First-principles data

Task: estimate the r2SCANh result for In3Ga2P3As2 (Imm2).
Answer: calculated minimum vertical band gap 1.303 eV

Task: estimate the vdW-DF3-opt1 result for GaAs (gallium arsenide) (P6_3/mmc) (cell parameters taken from AlAs).
Answer: electronic density of states near the Fermi level (within about 0.2 eV) 0.412 states/eV per atom and mean carrier speed at the Fermi energy 7.975 10⁵ m/s

Q: What does HISS give for delta-Sb2Te (+1.6% [1-100] uniaxial strain) (remark: doubtful)?
A: The calculated minimum vertical band gap is 0.296 eV.

Task: estimate the Stillinger-Weber (force field) result for Cd2Zn2S3Se (Cmm2) (+1.2% [010] uniaxial strain).
Answer: volume 23 Å3/atom

Task: estimate the LAK result for In6PAs4Sb (P3m1).
Answer: heat of formation -0.4 eV/atom

Q: What does HSE06 give for Ga3AlP2Sb2 (P3m1)?
A: The volume is 25 Å3/atom.

Task: estimate the optB88-vdW result for Cs2InBiI6 (R-3) (remark: doubtful: it includes the strain energy of another functional's geometry).
Answer: heat of formation -1.3 eV/atom

Task: estimate the WC result for La2PtAu (R-3m).
Answer: volume 28 Å3/atom

Task: estimate the r2SCAN result for Mo2CuRuNi2Ga2 (C222).
Answer: volume 13 Å3/atom

Q: What does r2SCAN give for Ti2Pt2NiCuAl2 (P-4m2) (remark: without LO-TO splitting)?
A: The top zone-centre optical mode is 337 cm⁻¹.

Q: What does PBEsol give for NaLi2AgHfS4 (P-42m)?
A: The relative permittivity εr (electronic contribution, averaged over directions) is 3.950, the n_avg (long-wavelength limit, mean over directions) is 1.987 and the signed birefringence (nε − nω) is 0.198.

Q: What does PBEsol give for BaCo2Cu (Cm)?
A: The volume is 19 Å3/atom.